First-principles data

Q: What does r²SCAN give for ScIrSi2 (space group Pnma)?
A: The Fermi-level density of states g(EF) in the presence of SOC is 0.14 per eV per atom and the E_coh with spin-orbit coupling is 5.85 eV atom⁻¹.